Computed values

hexagonal Pb5GeSe6 (P-62m); PET-OMat-S (machine-learned potential) (remark: doubtful: the cell and its end members may not have kept one structure); excess enthalpy over a mechanical mixture of P63/mmc PbSe and P63/mmc GeSe 15.49 meV/atom
PbGe2Se3 (Cmcm); PBEsol (remark: doubtful: the cell and its end members may not have kept one structure); excess enthalpy over a mechanical mixture of P63/mmc PbSe and P63/mmc GeSe 22.60 meV/atom